DFT results

MgCd<sub>3</sub>SeTe<sub>3</sub> (space group P3m1, no. 156), ε<sub>biax</sub> = -2.4% in the (0001) plane
functional: LDA
volume per atom: 30.4 A^3/atom

GaAl5As6 (space group Pmm2), at 1 GPa
functional: PBEsol
lattice parameter a: 4.001 Å
unit-cell edge length b: 12.00 Å
c lattice constant: 5.642 Å
crystallographic density D<sub>x</sub>: 4.008 g cm⁻³
avg. NN distance r<sub>NN</sub>: 2.447 Å
d<sub>min</sub>(Al–first shell): 2.447 Å